DFT-r2SCAN gives Pt substituting for Ni in Sc4IrNiCu2 in R-3m (1 in 4) a density of states within about 0.4 eV of the Fermi level of 0.619 states/eV per atom.

HISS predicts that Fe_Pt (next to 3 Hf, 1 In and 8 Pt) in InPt₄Hf in P2₁/m, monoclinic (1/16 substitution) has a density of states within about 0.4 eV of the Fermi level of 0.226 states/eV per atom, a spin polarisation near the Fermi level of -10.97 %, a net spin moment of the cell of 3.733 μB and a largest spin moment on one atom of 3.547 μB.

DFT-PBEsol predicts that Pt5Se4 in P21/c has a density of states within about 0.4 eV of the Fermi level of 0.327 states/eV per atom.

HISS gives W_Mo in MoTaS₃Te in P2/m, monoclinic (1/4 substitution) a density of states within about 0.4 eV of the Fermi level of 0.314 states/eV per atom.